Simulation summary

harmonic transition-state theory on RPBE//rev-vdW-DF2 run on the reaction IrO3* → IrO2* + O* on Ir(100) (remark: no saddle, as the path falls straight to the products) finished: log10 of the rate constant of the forward reaction in s⁻¹ at 200 °C = 12.0, log10 of the rate constant of the forward reaction in s⁻¹ at 300 °C = 12.1, log10 of the rate constant of the forward reaction in s⁻¹ at 400 °C = 12.2, log10 kb (s⁻¹ per site, unit coverages) at 300 °C = 2.6
harmonic transition-state theory on r2SCAN+rVV10//rev-vdW-DF2 run on elementary step *HCOOH → *HCOO + *H on Rh(111) in the presence of 1.9 adsorbed MeCp per nm², supercell area of 1.57 nm² (remark: the same calculation in rev-vdW-DF2 missed its lab check on clean surfaces' barriers; the slab's lower magnetic state isn't used) finished: log10 of the rate constant of the forward reaction in s⁻¹ at 200 °C = 12.7, log10 of the rate constant of the forward reaction in s⁻¹ at 300 °C = 12.8, log10 of the rate constant of the forward reaction in s⁻¹ at 400 °C = 12.8, log10 kb (s⁻¹ per site, unit coverages) at 300 °C = 3.9
harmonic transition-state theory on optB88-vdW//rev-vdW-DF2 run on HCl* + O* → OH* + Cl* on Ru(0001) (9.8 O/nm² precoverage), supercell area of 1.02 nm² (remark: the same calculation in rev-vdW-DF2 missed its lab check on clean surfaces' barriers) finished: log10 of the site-normalized forward rate constant in s⁻¹ at unit coverages, 200 °C = 12.0, log10 of the site-normalized forward rate constant in s⁻¹ at unit coverages, 300 °C = 12.1, log10 of the site-normalized forward rate constant in s⁻¹ at unit coverages, 400 °C = 12.3, log10 kb (s⁻¹ per site, unit coverages) at 300 °C = 7.2